| formula | case | functional | remark | total energy minus that of the bulk rutile (P42/mnm) phase [meV per cation] | ΔE_bulk of the parent crystal vs. rutile (P42/mnm) [meV per cation] |
|---|---|---|---|---|---|
| brookite TiO2(100) (Pbca, free-standing slab, 10 cation layers) | pristine surface, indexed using lattice parameters 9.2, 5.4 and 5.1 Å | LDA on r2SCAN+rVV10 geometries | not checked against measurements; these methods wrongly put other TiO2 phases below rutile | 178.6 | -31.7 |